First-principles data

[RPBE//rev-vdW-DF2] *CH₃CCHC(CH)O + *O → *CH₃CCHC(C)O + *OH on Mo(321): activation energy relative to the separately adsorbed reactants = 1.18 eV
[RPBE//rev-vdW-DF2] the reaction CH3C(O)CHC(CH2)O* + O* → CH2C(O)CHC(CH2)O* + OH* on Rh(211) (remark: the barrier may be too low, as DFT didn't follow the whole path): activation energy relative to the separately adsorbed reactants = 1.05 eV